DFT results

1. HgCd2F6 [P-6], (10-10) surface: r2SCAN+rVV10 surface energy σ 0.72 J m-2
2. LiGdAg3Ir3(SO4)8 [C2, #5]: r²SCAN formation energy -1.34 eV/atom
3. CsCu4Sn2 [R-3m, #166]: r2SCAN+rVV10 modulus of elasticity in shear 19 GPa, Young's modulus E 52 GPa
4. cubic perovskite SrNbO3 (110): r2SCAN+rVV10 surface energy σ 1.69 J m-2
5. K2FeO4 (dipotassium ferrate) [Pnma, #62]: r2SCAN+U mean atomic volume 16.2 A^3/atom
6. Sb2Se3 (antimony(III) selenide) [P2_1/c, #14]: r2SCAN+rVV10 modulus of elasticity in shear 14 GPa, Young's modulus E 34 GPa
7. Nb2VC2 [C2/m, #12]: r²SCAN mean atomic volume 12.2 A^3/atom
8. Fe2RuRh3Sn2 (221) [Pn-3m, #224]: r²SCAN surface energy σ 1.73 J m-2